Computed values

- YZr7 (Immm): r²SCAN volume 24.5 Å³ per atom